formula & case & theory & remark & result \\
\hline
α-Ga2O3 (R-3c) with Ge on 1.56% of the Ga sites (6.5×10²⁰ cm⁻³) & periodic array of neutral dopants, at the undoped r2SCAN lattice & r2SCAN meta-GGA & the same calculation in HSE06 missed its lab check & [m$_{opt}$(SOC) − m$_{opt}$(no SOC)]/m$_{opt}$(no SOC) for the rigid-band pristine host with the same number of electrons 0.0 % \\
Te-doped InAlP$_2$ (P4̅m2), 3.12% Te_P, 6.8×10²⁰ cm⁻³ & ordered alloy, periodic array of neutral dopants, at the undoped r2SCAN lattice & r2SCAN meta-GGA & the same calculation in HSE06 missed its lab check & [m$_{opt}$(SOC) − m$_{opt}$(no SOC)]/m$_{opt}$(no SOC) for the rigid-band pristine host with the same number of electrons 1 % \\
Mg-doped SiGe (F-43m, 7.3×10²⁰ cm⁻³, 3.12% of Si sites substituted) & ordered alloy, periodic array of neutral dopants, at the undoped r2SCAN lattice & r2SCAN meta-GGA & the same calculation in HSE06 missed its lab check & relative spin-orbit correction to the hole conductivity mass (host bands held rigid, equal hole density) 5 % \\
As-doped ZnTe (F-43m, 5.6×10²⁰ cm⁻³, 3.12% of Te sites substituted) & periodic array of neutral dopants, at the undoped r2SCAN+rVV10 lattice & r2SCAN meta-GGA & the same calculation in HSE06 missed its lab check & relative spin-orbit correction to the hole conductivity mass (host bands held rigid, equal hole density) 13 % \\
R3m γ-InSe with 6.25% Si_In (Si concentration 1.1×10²¹ cm⁻³) & bulk layered crystal, periodic array of neutral dopants, site beside 3 Se and 1 In (in its layer's upper half, along z), at the undoped r2SCAN+rVV10 lattice, site symmetry 3m & r2SCAN on r2SCAN+rVV10 geometries & the same calculation in HSE06 missed its lab check; another form is close in energy, and other methods may prefer it & [m$_{opt}$(SOC) − m$_{opt}$(no SOC)]/m$_{opt}$(no SOC) for the rigid-band pristine host with the same number of electrons 1 % \\
heavily Zn-doped GaAlAs$_2$ (P-4m2) with 6.25% substitution on the Ga sublattice (6.8×10²⁰ cm⁻³) & ordered alloy, periodic array of neutral dopants, at the undoped r2SCAN lattice & r2SCAN meta-GGA & the same calculation in HSE06 missed its lab check & relative spin-orbit correction to the hole conductivity mass (host bands held rigid, equal hole density) 23 % \\
ZnTe (F-43m) with Na on 3.12% of the Zn sites (5.6×10²⁰ cm⁻³) & periodic array of neutral dopants, at the undoped r2SCAN+rVV10 lattice & r2SCAN meta-GGA & the same calculation in HSE06 missed its lab check & relative spin-orbit correction to the hole conductivity mass (host bands held rigid, equal hole density) 13 % \\